DFT results

1. the reactant complex of the gas-phase ligand exchange Zr(N(CH3)2)4 + Zn(C2H5)2 → Zr(N(CH3)2)3(C2H5) + Zn(N(CH3)2)(C2H5), singlet: ωB97X-D3(BJ) r(Zr–N) of the scissile bond 2.10 Å, Zr-N Mayer bond order (bond broken by the reaction) 0.69, r(Zn–C) of the scissile bond 2.02 Å, Zn-C Mayer bond order (bond broken by the reaction) 0.92, d(Zr–C) for the bond formed by the reaction 3.12 Å, Mayer bond order of the new Zr–C bond made by the reaction 0.17